Simulation summary

compound	symmetry	system	functional	remark	result
V4C2SnPb	#187	-	HSE06 hybrid DFT	doubtful: the average over energy may be far from the value at the Fermi level itself, and can even change the other way	density of states within about 0.2 eV of the Fermi level 0.352 states/eV per atom
Pt5W	#123	under an applied pressure of 15 GPa	r2SCAN meta-GGA	-	density of states within about 0.2 eV of the Fermi level 1.069 states/eV per atom
Co5Rh	#189	-	HSE06 hybrid DFT	-	density of states within about 0.2 eV of the Fermi level 0.285 states/eV per atom; spin polarisation near the Fermi level -14.77 %; largest spin moment on one atom 2.166 μB
Al2CoRh2	#139	-	optB86b-vdW	-	density of states within about 0.2 eV of the Fermi level 1.152 states/eV per atom; spin polarisation near the Fermi level -63.90 %; largest spin moment on one atom 1.850 μB
In4Ir3	#166	-	r2SCAN meta-GGA	-	density of states within about 0.2 eV of the Fermi level 0.455 states/eV per atom
Ga2Al2SSe5	#164	-	DFT-LDA	-	density of states within about 0.2 eV of the Fermi level 0.167 states/eV per atom
Fe6NiCo	#65	applied [010]–[100] shear of +4.5%	HSE06 hybrid DFT	-	density of states within about 0.2 eV of the Fermi level 0.410 states/eV per atom; spin polarisation near the Fermi level -48.29 %; largest spin moment on one atom 3.131 μB; energy relative to the unstrained cell 3.342 meV/atom; shear stress 1.220 GPa
InPd2Np2	#127	-	r2SCAN+SOC	not the ground state	density of states within about 0.2 eV of the Fermi level 1.053 states/eV per atom; largest spin moment on one atom 3.579 μB; largest orbital moment on one atom, in size 1.490 μB